Calculated properties

When a surface In atom (bonded to 4 O, and to O of the adsorbate; 1.1 Å below the adsorbate-free surface's top heavy atom) beside reacted acetic acid (split into C2H3O2 (on In and Zn) and H (on O)) on bare non-crystalline InGaZnO₄ (surface coverage 0.86 nm⁻²) is calculated with r2SCAN+rVV10 (remark: one small patch, and a learned potential made the glass; other products may be lower), the minimum In–O bond length is 1.98 Å, the largest bond length d(In–O) is 2.43 Å and the d(In–O_ads) is 2.21 Å.
We ran r2SCAN+rVV10 on a surface In atom (bonded to 5 O, and to Cl of the adsorbate; 0.9 Å below the adsorbate-free surface's top heavy atom; one of 2 alike) beside reacted MoO2Cl2 (split into ClMoO2 (on In and O) and Cl (on In)) on adsorbate-free In₂O₃(111) in the bixbyite structure (surface coverage 0.56 nm⁻²) (remark: other products may be lower) and found that its minimum In–O bond length is 2.11 Å, its largest bond length d(In–O) is 2.22 Å and its d(In–Cl_ads) is 2.73 Å.